At the r2SCAN meta-GGA level, Sr2Pd7ZnP3 (space group I-4m2) shows an interband ε2 (0.5 eV) of 42, an interband ε2 (0.75 eV) of 37, an interband ε2 (1 eV) of 53, an interband ε2 (1.25 eV) of 29, an interband ε2 (1.5 eV) of 18 and an interband ε2 (2 eV) of 16.
At the r2SCAN meta-GGA level, YRh4GaSn2 (space group R-3m) shows an interband ε2 (0.5 eV) of 52, an interband ε2 (0.75 eV) of 38, an interband ε2 (1 eV) of 29, an interband ε2 (1.25 eV) of 27, an interband ε2 (1.5 eV) of 19 and an interband ε2 (2 eV) of 13.